Computed values

Within GGA-PBEsol, diffusion of the pair of substitutional Al and a vacancy on Hf sites in bulk monoclinic HfO2 (charge state q = -5) (remark: the same calculation in r2SCAN missed its lab check; no finite-size charge correction) is found to have a migration barrier Em of 2.97 eV.
Within r2SCAN on HSE06 geometries, a gallium atom occupying an aluminum lattice site next to a fluorine atom occupying an oxygen lattice site in theta-alumina (charge 0, spin 1/2, on the Al site with 4 O at a mean 1.77 Å and the O site with 3 Al at a mean 1.83 Å, about Cs symmetry, nucleus: O with 3 Al at 1.77 to 1.88 Å, 3.46 Å from the atom with the most spin, mean of 2 alike) (remark: this charge is never the stable one; in a test radical the isotropic part was over 25% off the all-electron value) is found to have an isotropic hyperfine interaction with the oxygen-17 nucleus of -10.5 MHz and a uniaxial hyperfine constant b of the oxygen-17 nucleus (A∥ = a + 2b) of -0.99 MHz.
Within HSE, hydrogen in an interstitial position next to a scandium atom occupying a silicon lattice site in 4H-silicon carbide (energetically preferred configuration in each charge state) (remark: not checked against measurements) is found to have a (0/2−) defect level above the top of the valence band of 2.62 eV, a dε(0/-2)/dP, referenced to the VBM of 5 meV/GPa and a linear pressure coefficient of E_CBM − ε(0/-2) of -3 meV/GPa.
Within r2SCAN+rVV10, polar Pca2₁ ZrO2 containing Be on 3.12% of cation sites together with compensating O-site vacancies on 1.56% of O sites (ε = 0% (biaxial), (001) film, Zr31BeO63 SQS supercell, uniform P reversal, oxygen moving across the cation planes via a Pbcm structure) is found to have an average anion displacement during polarization switching, measured against the cations of 0.750 angstrom and an effective charge of an anion over its travel of -2.02 e.